Calculated properties

We ran SevenNet-0 (machine-learned potential) on Co<sub>3</sub>Hf<sub>2</sub>Zn (space group P-3m1) (remark: without LO-TO splitting) and found that its top zone-centre optical mode is 207 cm⁻¹.

We ran GGA-PBEsol on CuInNiSn<sub>2</sub> (space group P3m1) and found that its E<sub>f</sub> is -0.02 eV atom⁻¹.